First-principles data

- Zr₃Ru₂Cu (space group Cmmm): DFT (LDA) (remark: doubtful: it includes the strain energy of another functional's geometry) enthalpy of formation -0.43 eV atom⁻¹
- Ca2GdIn9 (space group I4/mmm): DFT-r2SCAN enthalpy of formation -0.44 eV atom⁻¹